Calculated properties

Q: What does HSE06 give for an Y–P defect pair (YZr–PSi) in zircon-type ZrSiO<sub>4</sub> (lowest-energy configuration for each charge state) (remark: not checked against measurements)?
A: The ΔE<sub>f</sub> (q = 0) at a hydrostatic volume change ΔV/V<sub>0</sub> = -1.5% is 134 meV, the ΔE<sub>f</sub> (q = 0) at a hydrostatic volume change ΔV/V<sub>0</sub> = +1.5% is -135 meV, the change in defect formation energy at -2% biaxial strain in the (001) plane for charge state 0 is 333 meV, the change in defect formation energy at +2% biaxial strain in the (001) plane for charge state 0 is -326 meV, the strain-induced shift in formation energy for the lowest-energy defect orientation, uniaxial stress along [100], -1% strain, q = 0 is 79 meV and the strain-induced shift in formation energy for the lowest-energy defect orientation, uniaxial stress along [100], +1% strain, q = 0 is -80 meV.

Task: estimate the HSE06 result for a Te–Au defect pair (TeSi–AuSi) in elemental silicon (lowest-energy configuration for each charge state).
Answer: formation enthalpy change ΔH<sub>f</sub> of the defect (q = -1, E<sub>F</sub> = E<sub>VBM</sub>) at -1.5% hydrostatic volumetric strain 147 meV, formation enthalpy change ΔH<sub>f</sub> of the defect (q = -1, E<sub>F</sub> = E<sub>VBM</sub>) at +1.5% hydrostatic volumetric strain -144 meV, change in defect formation energy at -1% strain under uniaxial stress along [110] for charge state -1, most favorable orientation, Fermi level at the VBM -25 meV and change in defect formation energy at +1% strain under uniaxial stress along [110] for charge state -1, most favorable orientation, Fermi level at the VBM -105 meV

Q: What does HSE06 give for a Si–F defect pair (SiY–FO) in cubic yttrium(III) oxide (space group Ia-3, cubic) (lowest-energy configuration for each charge state) (remark: the supercell may bias an open shell's anisotropy; not checked against measurements)?
A: The formation enthalpy change ΔH<sub>f</sub> of the defect (q = -1, E<sub>F</sub> = E<sub>VBM</sub>) at -1.5% hydrostatic volumetric strain is 83 meV, the formation enthalpy change ΔH<sub>f</sub> of the defect (q = -1, E<sub>F</sub> = E<sub>VBM</sub>) at +1.5% hydrostatic volumetric strain is -92 meV, the change in defect formation energy at -2% biaxial strain in the (001) plane, most favorable orientation, charge state -1, Fermi level at the VBM is -37 meV, the change in defect formation energy at +2% biaxial strain in the (001) plane, most favorable orientation, charge state -1, Fermi level at the VBM is -289 meV, the change in defect formation energy at -1% strain under uniaxial stress along [110] for charge state -1, most favorable orientation, Fermi level at the VBM is -56 meV and the change in defect formation energy at +1% strain under uniaxial stress along [110] for charge state -1, most favorable orientation, Fermi level at the VBM is -85 meV.

Task: estimate the HSE06 result for a Zn–Zn defect pair (ZnAl–ZnAl) in α-aluminium oxide (lowest-energy configuration for each charge state) (remark: the supercell may bias an open shell's anisotropy; not checked against measurements).
Answer: formation enthalpy change ΔH<sub>f</sub> of the defect (q = -1, E<sub>F</sub> = E<sub>VBM</sub>) at -1.5% hydrostatic volumetric strain 243 meV, formation enthalpy change ΔH<sub>f</sub> of the defect (q = -1, E<sub>F</sub> = E<sub>VBM</sub>) at +1.5% hydrostatic volumetric strain -241 meV, formation energy at -2% (001) biaxial strain relative to the unstrained crystal, charge state -1, Fermi level at the valence band maximum 482 meV, formation energy at +2% (001) biaxial strain relative to the unstrained crystal, charge state -1, Fermi level at the valence band maximum -737 meV, change in defect formation energy at -1% strain under uniaxial stress along [100] for charge state -1, most favorable orientation, Fermi level at the VBM 67 meV and change in defect formation energy at +1% strain under uniaxial stress along [100] for charge state -1, most favorable orientation, Fermi level at the VBM -156 meV

Q: What does HSE06 give for a La–Al defect pair (LaHf–AlHf) in monoclinic hafnium dioxide (lowest-energy configuration for each charge state) (remark: not checked against measurements)?
A: The formation enthalpy change ΔH<sub>f</sub> of the defect (q = -2, E<sub>F</sub> = E<sub>VBM</sub>) at -1.5% hydrostatic volumetric strain is 200 meV, the formation enthalpy change ΔH<sub>f</sub> of the defect (q = -2, E<sub>F</sub> = E<sub>VBM</sub>) at +1.5% hydrostatic volumetric strain is -171 meV, the formation energy at -2% (001) biaxial strain relative to the unstrained crystal, charge state -2, Fermi level at the valence band maximum is 280 meV, the formation energy at +2% (001) biaxial strain relative to the unstrained crystal, charge state -2, Fermi level at the valence band maximum is -264 meV, the change in defect formation energy at -1% strain under uniaxial stress along [100], charge state -2, Fermi level at the VBM is 133 meV and the change in defect formation energy at +1% strain under uniaxial stress along [100], charge state -2, Fermi level at the VBM is -134 meV.

Q: What does HSE06 give for a C–As defect pair (C<sub>i</sub>–As<sub>C</sub>) in cubic diamond (carbon) (lowest-energy configuration for each charge state)?
A: The ΔE<sub>f</sub> (q = 0) at a hydrostatic volume change ΔV/V<sub>0</sub> = -1.5% is 920 meV, the ΔE<sub>f</sub> (q = 0) at a hydrostatic volume change ΔV/V<sub>0</sub> = +1.5% is -896 meV, the ΔE<sub>f</sub> at -2% biaxial strain in the (001) plane, lowest-energy defect orientation, q = 0 is 1319 meV, the ΔE<sub>f</sub> at +2% biaxial strain in the (001) plane, lowest-energy defect orientation, q = 0 is -2492 meV, the strain-induced shift in formation energy for the lowest-energy defect orientation, uniaxial stress along [110], -1% strain, q = 0 is 265 meV and the strain-induced shift in formation energy for the lowest-energy defect orientation, uniaxial stress along [110], +1% strain, q = 0 is -694 meV.

Q: What does HSE06 give for a Si–N defect pair (SiGa–NAs) in gallium(III) arsenide (lowest-energy configuration for each charge state)?
A: The formation enthalpy change ΔH<sub>f</sub> of the defect (q = -1, E<sub>F</sub> = E<sub>VBM</sub>) at -1.5% hydrostatic volumetric strain is -180 meV, the formation enthalpy change ΔH<sub>f</sub> of the defect (q = -1, E<sub>F</sub> = E<sub>VBM</sub>) at +1.5% hydrostatic volumetric strain is 166 meV, the change in defect formation energy at -2% biaxial strain in the (001) plane, most favorable orientation, charge state -1, Fermi level at the VBM is -490 meV, the change in defect formation energy at -1% strain under uniaxial stress along [110] for charge state -1, most favorable orientation, Fermi level at the VBM is -192 meV and the change in defect formation energy at +1% strain under uniaxial stress along [110] for charge state -1, most favorable orientation, Fermi level at the VBM is -63 meV.

Task: estimate the HSE06 result for a F–Al defect pair (FO–AlGe) in argutite (germanium oxide) (lowest-energy configuration for each charge state) (remark: not checked against measurements).
Answer: ΔE<sub>f</sub> (q = 0) at a hydrostatic volume change ΔV/V<sub>0</sub> = -1.5% 17 meV, ΔE<sub>f</sub> (q = 0) at a hydrostatic volume change ΔV/V<sub>0</sub> = +1.5% -21 meV, change in defect formation energy at -2% biaxial strain in the (001) plane for charge state 0 46 meV, change in defect formation energy at +2% biaxial strain in the (001) plane for charge state 0 -86 meV, change in defect formation energy at -1% strain under uniaxial stress along [100], charge state 0 8 meV and change in defect formation energy at +1% strain under uniaxial stress along [100], charge state 0 -10 meV

Q: What does HSE06 give for an O–B defect pair (ON–BSi) in sinoite (disilicon dinitride oxide) (lowest-energy configuration for each charge state) (remark: the pair may not be bound; not checked against measurements)?
A: The formation enthalpy change ΔH<sub>f</sub> of the defect (q = -2, E<sub>F</sub> = E<sub>VBM</sub>) at -1.5% hydrostatic volumetric strain is 25 meV, the formation enthalpy change ΔH<sub>f</sub> of the defect (q = -2, E<sub>F</sub> = E<sub>VBM</sub>) at +1.5% hydrostatic volumetric strain is -16 meV, the formation energy at +2% (001) biaxial strain relative to the unstrained crystal, charge state -2, Fermi level at the valence band maximum is -313 meV, the change in defect formation energy at -1% strain under uniaxial stress along [100], charge state -2, Fermi level at the VBM is 31 meV and the change in defect formation energy at +1% strain under uniaxial stress along [100], charge state -2, Fermi level at the VBM is -61 meV.

Q: What does HSE06 give for a vacancy of Cd in zinc-blende CdTe (space group F-43m) (in its lowest form at each charge) (remark: not checked against measurements)?
A: The ΔE<sub>f</sub> (q = 0) at a hydrostatic volume change ΔV/V<sub>0</sub> = -1.5% is -32 meV, the ΔE<sub>f</sub> (q = 0) at a hydrostatic volume change ΔV/V<sub>0</sub> = +1.5% is 11 meV, the ΔE<sub>f</sub> at -2% biaxial strain in the (001) plane, lowest-energy defect orientation, q = 0 is -148 meV, the ΔE<sub>f</sub> at +2% biaxial strain in the (001) plane, lowest-energy defect orientation, q = 0 is -51 meV, the strain-induced shift in formation energy for the lowest-energy defect orientation, uniaxial stress along [110], -1% strain, q = 0 is -50 meV and the strain-induced shift in formation energy for the lowest-energy defect orientation, uniaxial stress along [110], +1% strain, q = 0 is -11 meV.

Task: estimate the HSE06 result for a H–Zn defect pair (H<sub>i</sub>–Zn<sub>Cu</sub>) in cuprite (dicopper oxide) (lowest-energy configuration for each charge state) (remark: the supercell may bias an open shell's anisotropy; a charge isn't stable at this strain; not checked against measurements).
Answer: formation enthalpy change ΔH<sub>f</sub> of the defect (q = -1, E<sub>F</sub> = E<sub>VBM</sub>) at -1.5% hydrostatic volumetric strain -33 meV, formation enthalpy change ΔH<sub>f</sub> of the defect (q = -1, E<sub>F</sub> = E<sub>VBM</sub>) at +1.5% hydrostatic volumetric strain 11 meV, change in defect formation energy at +2% biaxial strain in the (001) plane, most favorable orientation, charge state -1, Fermi level at the VBM -180 meV, change in defect formation energy at -1% strain under uniaxial stress along [110] for charge state -1, most favorable orientation, Fermi level at the VBM -53 meV and change in defect formation energy at +1% strain under uniaxial stress along [110] for charge state -1, most favorable orientation, Fermi level at the VBM -50 meV

Task: estimate the HSE06 result for a Si–Al defect pair (SiHf–AlZr) in ordered Hf<sub>0.5</sub>Zr<sub>0.5</sub>O<sub>2</sub> (space group Pc, monoclinic) (ordered alloy, ground-state structure in each charge state) (remark: not checked against measurements).
Answer: formation enthalpy change ΔH<sub>f</sub> of the defect (q = -1, E<sub>F</sub> = E<sub>VBM</sub>) at -1.5% hydrostatic volumetric strain -138 meV, formation enthalpy change ΔH<sub>f</sub> of the defect (q = -1, E<sub>F</sub> = E<sub>VBM</sub>) at +1.5% hydrostatic volumetric strain 104 meV, formation energy at -2% (001) biaxial strain relative to the unstrained crystal, charge state -1, Fermi level at the valence band maximum -396 meV, formation energy at +2% (001) biaxial strain relative to the unstrained crystal, charge state -1, Fermi level at the valence band maximum 21 meV, change in defect formation energy at -1% strain under uniaxial stress along [100], charge state -1, Fermi level at the VBM 54 meV and change in defect formation energy at +1% strain under uniaxial stress along [100], charge state -1, Fermi level at the VBM -92 meV

Task: estimate the HSE06 result for Si on C's site next to a vacancy of C in 4H-SiC (space group P63mc) (in its lowest form at each charge) (remark: not checked against measurements).
Answer: formation enthalpy change ΔH<sub>f</sub> of the defect (q = +1, E<sub>F</sub> = E<sub>VBM</sub>) at -1.5% hydrostatic volumetric strain 280 meV, formation enthalpy change ΔH<sub>f</sub> of the defect (q = +1, E<sub>F</sub> = E<sub>VBM</sub>) at +1.5% hydrostatic volumetric strain -285 meV, formation energy at -2% (001) biaxial strain relative to the unstrained crystal, charge state +1, Fermi level at the valence band maximum 560 meV, change in defect formation energy at -1% strain under uniaxial stress along [100] for charge state +1, most favorable orientation, Fermi level at the VBM 60 meV and change in defect formation energy at +1% strain under uniaxial stress along [100] for charge state +1, most favorable orientation, Fermi level at the VBM -158 meV

Task: estimate the HSE06 result for a Sr–Hf defect pair (SrLa–HfAl) in rhombohedral lanthanum aluminum oxide (lowest-energy configuration for each charge state) (remark: rough, as the host's stress is far from linear; not checked against measurements).
Answer: ΔE<sub>f</sub> (q = 0) at a hydrostatic volume change ΔV/V<sub>0</sub> = -1.5% 300 meV, ΔE<sub>f</sub> (q = 0) at a hydrostatic volume change ΔV/V<sub>0</sub> = +1.5% -287 meV, change in defect formation energy at +2% biaxial strain in the (001) plane for charge state 0 -578 meV, strain-induced shift in formation energy for the lowest-energy defect orientation, uniaxial stress along [100], -1% strain, q = 0 62 meV and strain-induced shift in formation energy for the lowest-energy defect orientation, uniaxial stress along [100], +1% strain, q = 0 -74 meV

Q: What does HSE06 give for a Zn–Al defect pair (ZnSn–AlSn) in rutile stannic oxide (space group P4<sub>2</sub>/mnm, tetragonal) (lowest-energy configuration for each charge state) (remark: the pair may not be bound; not checked against measurements)?
A: The formation enthalpy change ΔH<sub>f</sub> of the defect (q = -3, E<sub>F</sub> = E<sub>VBM</sub>) at -1.5% hydrostatic volumetric strain is -72 meV, the formation enthalpy change ΔH<sub>f</sub> of the defect (q = -3, E<sub>F</sub> = E<sub>VBM</sub>) at +1.5% hydrostatic volumetric strain is 52 meV, the formation energy at -2% (001) biaxial strain relative to the unstrained crystal, charge state -3, Fermi level at the valence band maximum is -43 meV, the formation energy at +2% (001) biaxial strain relative to the unstrained crystal, charge state -3, Fermi level at the valence band maximum is -57 meV, the change in defect formation energy at -1% strain under uniaxial stress along [100] for charge state -3, most favorable orientation, Fermi level at the VBM is 6 meV and the change in defect formation energy at +1% strain under uniaxial stress along [100] for charge state -3, most favorable orientation, Fermi level at the VBM is 6 meV.

Q: What does HSE06 give for Zn on Ga's site next to interstitial H in CuAu-I ordered InGaAs2 (space group P-4m2) (an ordered alloy, in its lowest form at each charge) (remark: not checked against measurements)?
A: The ΔE<sub>f</sub> (q = 0) at a hydrostatic volume change ΔV/V<sub>0</sub> = -1.5% is 71 meV, the ΔE<sub>f</sub> (q = 0) at a hydrostatic volume change ΔV/V<sub>0</sub> = +1.5% is -70 meV, the change in defect formation energy at -2% biaxial strain in the (001) plane for charge state 0 is 131 meV, the change in defect formation energy at +2% biaxial strain in the (001) plane for charge state 0 is -144 meV, the formation energy at -1% strain under uniaxial stress along [100] (tetragonal axes) relative to the unstrained crystal, charge state 0, energetically most favourable orientation is 17 meV and the formation energy at +1% strain under uniaxial stress along [100] (tetragonal axes) relative to the unstrained crystal, charge state 0, energetically most favourable orientation is -53 meV.

Q: What does HSE06 give for a W–C defect pair (WIn–CO) in bixbyite indium sesquioxide (space group Ia-3, cubic) (lowest-energy configuration for each charge state) (remark: not checked against measurements)?
A: The formation enthalpy change ΔH<sub>f</sub> of the defect (q = +1, E<sub>F</sub> = E<sub>VBM</sub>) at -1.5% hydrostatic volumetric strain is -19 meV, the formation enthalpy change ΔH<sub>f</sub> of the defect (q = +1, E<sub>F</sub> = E<sub>VBM</sub>) at +1.5% hydrostatic volumetric strain is 16 meV, the change in defect formation energy at -2% biaxial strain in the (001) plane, most favorable orientation, charge state +1, Fermi level at the VBM is -11 meV, the change in defect formation energy at +2% biaxial strain in the (001) plane, most favorable orientation, charge state +1, Fermi level at the VBM is 49 meV, the change in defect formation energy at -1% strain under uniaxial stress along [110] for charge state +1, most favorable orientation, Fermi level at the VBM is -17 meV and the change in defect formation energy at +1% strain under uniaxial stress along [110] for charge state +1, most favorable orientation, Fermi level at the VBM is -12 meV.

Q: What does HSE06 give for a Zr–Ge defect pair (ZrLa–GeLa) in hexagonal lanthanum(III) oxide (space group P-3m1, trigonal) (lowest-energy configuration for each charge state) (remark: not checked against measurements)?
A: The formation enthalpy change ΔH<sub>f</sub> of the defect (q = +2, E<sub>F</sub> = E<sub>VBM</sub>) at -1.5% hydrostatic volumetric strain is -53 meV, the formation enthalpy change ΔH<sub>f</sub> of the defect (q = +2, E<sub>F</sub> = E<sub>VBM</sub>) at +1.5% hydrostatic volumetric strain is 24 meV, the formation energy at -2% (001) biaxial strain relative to the unstrained crystal, charge state +2, Fermi level at the valence band maximum is -718 meV, the formation energy at +2% (001) biaxial strain relative to the unstrained crystal, charge state +2, Fermi level at the valence band maximum is 679 meV, the change in defect formation energy at -1% strain under uniaxial stress along [100] for charge state +2, most favorable orientation, Fermi level at the VBM is 3 meV and the change in defect formation energy at +1% strain under uniaxial stress along [100] for charge state +2, most favorable orientation, Fermi level at the VBM is 78 meV.

Q: What does HSE06 give for a vacancy–Ca defect pair (VO–CaGa) in monoclinic gallia (lowest-energy configuration for each charge state) (remark: not checked against measurements)?
A: The formation enthalpy change ΔH<sub>f</sub> of the defect (q = +1, E<sub>F</sub> = E<sub>VBM</sub>) at -1.5% hydrostatic volumetric strain is 152 meV, the formation enthalpy change ΔH<sub>f</sub> of the defect (q = +1, E<sub>F</sub> = E<sub>VBM</sub>) at +1.5% hydrostatic volumetric strain is -174 meV, the formation energy at -2% (001) biaxial strain relative to the unstrained crystal, charge state +1, Fermi level at the valence band maximum is 165 meV, the formation energy at +2% (001) biaxial strain relative to the unstrained crystal, charge state +1, Fermi level at the valence band maximum is -206 meV, the change in defect formation energy at -1% strain under uniaxial stress along [100], charge state +1, Fermi level at the VBM is 20 meV and the change in defect formation energy at +1% strain under uniaxial stress along [100], charge state +1, Fermi level at the VBM is -38 meV.

Q: What does HSE06 give for a vacancy–Sn defect pair (VZn–SnZn) in zinc(II) oxide (lowest-energy configuration for each charge state) (remark: it may have changed its form; not checked against measurements)?
A: The formation enthalpy change ΔH<sub>f</sub> of the defect (q = +1, E<sub>F</sub> = E<sub>VBM</sub>) at -1.5% hydrostatic volumetric strain is 89 meV.

Q: What does HSE06 give for a B–Al defect pair (BMg–AlMg) in magnesia (lowest-energy configuration for each charge state) (remark: not checked against measurements)?
A: The formation enthalpy change ΔH<sub>f</sub> of the defect (q = +2, E<sub>F</sub> = E<sub>VBM</sub>) at -1.5% hydrostatic volumetric strain is -5 meV, the formation enthalpy change ΔH<sub>f</sub> of the defect (q = +2, E<sub>F</sub> = E<sub>VBM</sub>) at +1.5% hydrostatic volumetric strain is -1 meV, the change in defect formation energy at -2% biaxial strain in the (001) plane, most favorable orientation, charge state +2, Fermi level at the VBM is 21 meV, the change in defect formation energy at +2% biaxial strain in the (001) plane, most favorable orientation, charge state +2, Fermi level at the VBM is 2 meV, the change in defect formation energy at -1% strain under uniaxial stress along [110] for charge state +2, most favorable orientation, Fermi level at the VBM is 20 meV and the change in defect formation energy at +1% strain under uniaxial stress along [110] for charge state +2, most favorable orientation, Fermi level at the VBM is 60 meV.

Q: What does HSE06 give for a Nb–Ge defect pair (NbZr–GeZr) in m-zirconium oxide (lowest-energy configuration for each charge state) (remark: the supercell may bias an open shell's anisotropy; not checked against measurements)?
A: The formation enthalpy change ΔH<sub>f</sub> of the defect (q = -2, E<sub>F</sub> = E<sub>VBM</sub>) at -1.5% hydrostatic volumetric strain is 146 meV, the formation enthalpy change ΔH<sub>f</sub> of the defect (q = -2, E<sub>F</sub> = E<sub>VBM</sub>) at +1.5% hydrostatic volumetric strain is -112 meV, the formation energy at -2% (001) biaxial strain relative to the unstrained crystal, charge state -2, Fermi level at the valence band maximum is 329 meV, the formation energy at +2% (001) biaxial strain relative to the unstrained crystal, charge state -2, Fermi level at the valence band maximum is -321 meV, the change in defect formation energy at -1% strain under uniaxial stress along [100], charge state -2, Fermi level at the VBM is 126 meV and the change in defect formation energy at +1% strain under uniaxial stress along [100], charge state -2, Fermi level at the VBM is -126 meV.

Q: What does HSE06 give for a substitutional Ni impurity at the B site (NiB) in c-boron monoarsenide (lowest-energy configuration for each charge state) (remark: not checked against measurements)?
A: The formation enthalpy change ΔH<sub>f</sub> of the defect (q = -1, E<sub>F</sub> = E<sub>VBM</sub>) at -1.5% hydrostatic volumetric strain is 153 meV, the formation enthalpy change ΔH<sub>f</sub> of the defect (q = -1, E<sub>F</sub> = E<sub>VBM</sub>) at +1.5% hydrostatic volumetric strain is -151 meV, the change in defect formation energy at -2% biaxial strain in the (001) plane, most favorable orientation, charge state -1, Fermi level at the VBM is 124 meV, the change in defect formation energy at +2% biaxial strain in the (001) plane, most favorable orientation, charge state -1, Fermi level at the VBM is -586 meV, the change in defect formation energy at -1% strain under uniaxial stress along [110] for charge state -1, most favorable orientation, Fermi level at the VBM is -25 meV and the change in defect formation energy at +1% strain under uniaxial stress along [110] for charge state -1, most favorable orientation, Fermi level at the VBM is -190 meV.

Task: estimate the HSE06 result for a Zr–Be defect pair (ZrAl–BeAl) in aluminium nitride (lowest-energy configuration for each charge state) (remark: not checked against measurements).
Answer: ΔE<sub>f</sub> (q = 0) at a hydrostatic volume change ΔV/V<sub>0</sub> = -1.5% 67 meV, ΔE<sub>f</sub> (q = 0) at a hydrostatic volume change ΔV/V<sub>0</sub> = +1.5% -67 meV, change in defect formation energy at -2% biaxial strain in the (001) plane for charge state 0 270 meV, change in defect formation energy at +2% biaxial strain in the (001) plane for charge state 0 -330 meV, strain-induced shift in formation energy for the lowest-energy defect orientation, uniaxial stress along [100], -1% strain, q = 0 48 meV and strain-induced shift in formation energy for the lowest-energy defect orientation, uniaxial stress along [100], +1% strain, q = 0 -58 meV